Simulation summary

LiYW2O8 in P2/c, at 300 K | r2SCAN meta-GGA | phonon frequency below which 50% of the heat is carried for a grain size of 100 nm 66 cm-1 | phonon frequency below which 90% of the heat is carried for a grain size of 100 nm 418 cm-1
As$_{2}$SSe$_{2}$ in R3m, conduction electrons | HSE06 with spin–orbit coupling | thermopower at 600 K for a doping level of 1e+18 cm⁻³ -536 μV K⁻¹ | thermopower at 600 K for a doping level of 1e+19 cm⁻³ -345 μV K⁻¹ | thermopower at 600 K for a doping level of 1e+20 cm⁻³ -181 μV K⁻¹ | thermopower at 600 K for a doping level of 1e+21 cm⁻³ -104 μV K⁻¹
Ag$_{2}$HfO$_{6}$Te in R3, conduction electrons | r²SCAN with spin–orbit coupling | thermopower at 600 K for a doping level of 1e+18 cm⁻³ -456 μV K⁻¹ | thermopower at 600 K for a doping level of 1e+19 cm⁻³ -262 μV K⁻¹ | thermopower at 600 K for a doping level of 1e+20 cm⁻³ -100 μV K⁻¹
SrCaCrNbO6 in Pc | r²SCAN+U and HSE06 (remark: signs depend on the cell's orientation) | piezoelectric charge coefficient d31 -0.2 pC/N | piezoelectric charge coefficient d32 0.1 pC/N | piezoelectric charge coefficient d33 0.1 pC/N | piezoelectric charge coefficient d35 -0.1 pC/N
BaP in P$\bar{6}$2m | r²SCAN+rVV10 and r²SCAN (remark: signs depend on the cell's orientation) | piezoelectric charge coefficient d11 -3.6 pC/N
Ga$_{2}$MgSe$_{2}$Te$_{2}$ in C2 | HSE06 hybrid DFT | ion-clamped dielectric constant 6.63 | n 2.57 | birefringence δ 0.043 | reflectance R (hν < E$_{g}$) 0.194 | electronic polarisability 31.1 Å³ per formula unit
AgGa5S8 in P-42m | r2SCAN meta-GGA | upper limit of the phonon spectrum 404 cm-1 | highest Γ-point LO phonon wavenumber 396 cm-1 | average phonon frequency 221 cm-1 | Debye temperature θ$_{D}$ from the average phonon frequency 423 K | widest gap in the phonon density of states 17 cm-1 | E$_{ZPE}$ 41.0 meV/atom
GdS$_{2}$ in P2$_{1}$/c | r²SCAN and PBEsol | ion-clamped dielectric constant 10.9 | ε$_{ionic}$ 12.1 | n 3.30 | birefringence δ 0.562 | reflectance R (hν < E$_{g}$) 0.286 | electronic polarisability 11.4 Å³ per formula unit
Mo2Te3Se in P3m1 | HSE06 with spin–orbit coupling | σ$_{aa}$/τ at zero doping and T = 600 K 0.0013 ×10¹⁸ per Ω m s | σ$_{aa}$/τ at zero doping and T = 900 K 0.049 ×10¹⁸ per Ω m s | undoped electrical conductivity over relaxation time along the c axis at 600 K 0.00015 ×10¹⁸ per Ω m s | undoped electrical conductivity over relaxation time along the c axis at 900 K 0.0080 ×10¹⁸ per Ω m s
S$_{3}$ScY in Pnma | r2SCAN meta-GGA | closest Sc–S contact distance 2.53 Å | closest Y–S contact distance 2.73 Å
CaNi3(CO3)4 in R32 | r²SCAN+U | average on-site harmonic force constant for calcium 124 N/m | average on-site harmonic force constant for nickel 195 N/m | average on-site harmonic force constant for carbon 901 N/m | average on-site harmonic force constant for oxygen 416 N/m
SrTaF7 in P21/m, at 300 K | r2SCAN meta-GGA | lattice thermal conductivity along the a axis within a single 100 nm grain 1.0 W/m·K | lattice thermal conductivity κ$_{L}$ of an individual 100 nm crystallite along the b axis 1.0 W/m·K | c-axis κ$_{ph}$ within one 100 nm crystallite 1.1 W/m·K
LaSnZn in P6$_{3}$/mmc | r²SCAN with spin–orbit coupling (remark: The undoped crystal's own electrons and holes change the coefficient by 10 μV/K or more up to 10²⁰ per cm³ at 300 K, up to 10²¹ at 600 K and up to 10²¹ at 900 K, and the second set's often at heavier doping and lower temperature too. Those values, of which some even have their sign reversed, hang on the overlap, and on giving electrons and holes the same relaxation time. r2SCAN can close a real gap. HSE06 gives these bands no gap) | Seebeck coefficient S of the undoped material at 300 K -23 μV K⁻¹ | Seebeck coefficient S of the undoped material at 600 K -38 μV K⁻¹ | Seebeck coefficient S of the undoped material at 900 K -43 μV K⁻¹
F$_{3}$InZn in Cmcm | HSE06 with spin–orbit coupling | intrinsic S at T = 600 K (DOS scattering model) -51 μV K⁻¹ | intrinsic S at T = 900 K (DOS scattering model) -58 μV K⁻¹
In2AlN3 in Cmc21, holes | r²SCAN with spin–orbit coupling | thermopower at 600 K for a doping level of 1e+18 cm⁻³ 748 μV K⁻¹ | thermopower at 600 K for a doping level of 1e+19 cm⁻³ 550 μV K⁻¹ | thermopower at 600 K for a doping level of 1e+20 cm⁻³ 354 μV K⁻¹ | thermopower at 600 K for a doping level of 1e+21 cm⁻³ 174 μV K⁻¹
CoF$_{2}$ in Pa$\bar{3}$, T = 600 K | r²SCAN+U | upper cut-off frequency enclosing 50% of the integrated spectral thermal conductivity κ(ω) 79 cm-1 | upper cut-off frequency enclosing 90% of the integrated spectral thermal conductivity κ(ω) 219 cm-1
LaCr4Al8 in I4/mmm | r2SCAN meta-GGA | La RMS displacement per axis at 298 K 0.069 Å | Cr RMS displacement per axis at 298 K 0.069 Å | Al RMS displacement per axis at 298 K 0.081 Å
O$_{9}$Pb$_{3}$Ti$_{2}$Zr in Pmm2, holes | HSE06 with spin–orbit coupling | peak τ-scaled power factor σS²/τ at 300 K 6.8 ×10¹⁰ W/(m K² s) | peak τ-scaled power factor σS²/τ at 600 K 18 ×10¹⁰ W/(m K² s) | peak τ-scaled power factor σS²/τ at 900 K 31 ×10¹⁰ W/(m K² s)
InLa$_{3}$S$_{6}$ in P2$_{1}$2$_{1}$2, T = 300 K | r2SCAN meta-GGA | median v$_{g}$ of heat-carrying phonons along the κ$_{max}$ direction 1.5 km s⁻¹ | τ$_{median}$ of heat carriers along the axis of largest κ 5.7 ps
KNaO$_{5}$Si$_{2}$ in P2$_{1}$/c, T = 600 K | r2SCAN meta-GGA | upper cut-off frequency enclosing 50% of the integrated spectral thermal conductivity κ(ω) 82 cm-1 | upper cut-off frequency enclosing 90% of the integrated spectral thermal conductivity κ(ω) 684 cm-1
BGa$_{3}$N$_{4}$ in Cm, holes | HSE06 with spin–orbit coupling | thermopower at 300 K for a doping level of 1e+18 cm⁻³ 493 μV K⁻¹ | thermopower at 300 K for a doping level of 1e+19 cm⁻³ 298 μV K⁻¹ | thermopower at 300 K for a doping level of 1e+20 cm⁻³ 124 μV K⁻¹ | thermopower at 300 K for a doping level of 1e+21 cm⁻³ 53 μV K⁻¹
MgCd7O8 in P3m1 | r2SCAN meta-GGA | volume 15.6 Å³ per atom
F$_{9}$K$_{5}$Th in Cmc2$_{1}$ | r2SCAN meta-GGA | maximum thickness-shear electromechanical coupling coefficient k² 0.8 % | maximum effective transverse piezoelectric coefficient e$_{31}$,f 0.20 C/m² | max. energy harvesting FoM 0.37 GPa
Na4TeO5 in P-1, electrons | r²SCAN with spin–orbit coupling | thermopower at 900 K for a doping level of 1e+18 cm⁻³ -540 μV K⁻¹ | thermopower at 900 K for a doping level of 1e+19 cm⁻³ -343 μV K⁻¹ | thermopower at 900 K for a doping level of 1e+20 cm⁻³ -161 μV K⁻¹